Calculated properties

1. Li₄Rb₃CsSi₂O₈ in P1, no. 1: r²SCAN E_mix (ref. Rb₂Li₂SiO₄ and Cs₂Li₂SiO₄, both P1̄) -0.700 meV atom⁻¹